Calculated properties

At the HSE06 level, the V_N + 2H defect close to the interface of Si3N4 on the polar faces of GaN (5.1 Å into amorphous Si3N4 from interface 1 (Ga face, (0001), of GaN)) (remark: one site in one model; includes a wider rearrangement of the stack; the carrier is trapped on other atoms nearby; the passivant doesn't stay bonded at the defect; not checked against measurements) shows a binding energy (positive if bound) relative to 2 free H atoms (charge +2 before and after) of 6.60 eV.
At the r2SCAN level, an O vacancy with added 2 H near the interface of SiO2 on the polar faces of 4H-SiC (5.0 Å from interface 1 on the amorphous SiO2 side, Si-face (0001) 4H-SiC/SiO2 interface) (remark: one site in one model; the passivant doesn't stay bonded at the defect; not checked against measurements) shows a binding energy (positive if bound) relative to 2 free H atoms (charge +2 before and after) of 5.96 eV and a binding energy (positive if bound) relative to 2 free H atoms (charge +1 before and after) of 4.52 eV.